Calculated properties

1. Ni2BrCl3 in P1, P1 order with 36% unlike pairs: r2SCAN (remark: doubtful: the gap is so narrow that the bands may be inverted) harmonic mean of the directional hole effective masses 3.300 m_0
2. IrCo<sub>5</sub>Ni intermetallic in I4mm, no. 107: PBEsol average volume per atom 11.0 A^3/atom
3. copper bromide CuBr<sub>3</sub> in R-3m, no. 166: HSE06 calculated band gap E<sub>g</sub> 0.47 eV
4. Ge<sub>4</sub>H<sub>8</sub>N<sub>2</sub>S<sub>2</sub> in C2/c, no. 15: r2SCAN+rVV10 harmonic mean of the directional hole effective masses 2.577 m_0
5. platinum aluminum germanide Pt<sub>5</sub>AlGe in P4/mmm, no. 123, in the Pt<sub>5</sub>InGe lattice: HSE06 N(E) within ~0.2 eV of E<sub>F</sub> 0.342 states/eV per atom, Voigt–Reuss–Hill shear modulus 69.07 GPa, Young's modulus E in the Hill approximation 182.5 GPa, elastic stiffness constant C<sub>11</sub> 238.7 GPa, elastic stiffness constant C<sub>12</sub> 154.9 GPa, elastic stiffness constant C<sub>13</sub> 125.3 GPa
6. strontium platinum zinc arsenide SrPtZnAs<sub>2</sub> in I-4m2, no. 119: r2SCAN crystallographic density D<sub>x</sub> 7.992 g/cc, mean distance to the closest neighbouring atom 2.706 Å, lattice parameter a 4.111 Å, unit cell dimension c 12.24 Å, mean distance d<sub>avg</sub> of the 4 nearest atoms from the Pt site 2.561 Å
7. Cu5Ge in R32, +1.5% uniaxial strain along [11-20]: PET-OMat-S (machine-learned potential) average volume per atom 12.4 A^3/atom
8. lutetium indium oxide LuInO<sub>3</sub> in Cmc2<sub>1</sub>, no. 36: r2SCAN+D3(BJ) average volume per atom 13.3 A^3/atom
9. SrCF in C2/m, no. 12, (001) plane strained biaxially by -3%: WC average volume per atom 16.6 A^3/atom
10. Rh<sub>5</sub>Co intermetallic in P-3m1, no. 164: PBEsol (remark: without LO-TO splitting) maximum zone-center phonon frequency (no LO-TO splitting) 274 1/cm
11. rubidium niobium oxide Rb<sub>3</sub>NbO<sub>4</sub> in I-42m, no. 121, (100) plane strained biaxially by +4.5%, remaining dimensions unchanged: AM05 calculated smallest direct gap 3.206 eV
12. KSmO2 in R-3m: BEEF-vdW magnetization M 1.25 μB/atom